DFT results

| formula | method | remark | result |
|---|---|---|---|
| CO(ads) on CoAl(110) with Al/Co termination | optB88-vdW//rev-vdW-DF2 | the same calculation in rev-vdW-DF2 missed its lab check | adsorption energy, with more negative values meaning stronger binding -2.23 eV; formation energy taking CH4(g), H2O(g) and H2(g) as reference states 0.40 eV |
| dissociation of adsorbed CH3C(CH)C(CH2)CH3 into adsorbed CH3C(C)C(CH2)CH3 and H on Ru(10-15) | rev-vdW-DF2 | not checked against measurements | reaction energy with each species adsorbed separately -0.78 eV |